Calculated properties

Formula  Functional  Energy relative to the C2221 structure [meV/atom]
fluorite silica  PW91  1261